First-principles data

[r2SCAN] V5IrBe2 (P-4m2), no spin: mean atomic volume = 12 Å³/atom
[PBE] UCo (I213): E_f = -0.3 eV per atom